First-principles data

the gas-phase silylation HfF4 + SiHCl3 → Hf(SiCl3)F3 + HF; ωB97X-D3(BJ) (remark: an atom bridges the metal and another atom in the product); newly formed Hf–Si bond distance in product 1: 2.67 angstrom; first-product Mayer bond order for the newly created Hf–Si bond: 0.72; first product's Hirshfeld charge on hafnium: 0.81 e